[r2SCAN+SOC] Ta₈Al [I4/mmm]: density of states within about 0.2 eV of the Fermi energy = 0.985 states/eV per atom
[DFT-PBEsol] ordered Ga₀.₅Al₀.₅P [P3m1]: elastic stiffness c33 = 180.4 GPa, elastic stiffness c44 = 38.47 GPa, Poisson's ratio from the Hill-averaged bulk and shear moduli = 0.265, empirically predicted hardness H_V = 7.209 GPa, longitudinal wave velocity of the polycrystalline aggregate = 6.781 km/s, speed of sound (shear waves, polycrystal) = 3.836 km/s
[DFT-PBEsol] Sc₃Zr [Pmm2]: V/N = 23 Å³ per atom
[r2SCAN+rVV10] BeMg₂O₃ [Imm2]: computed bandgap = 4.9 eV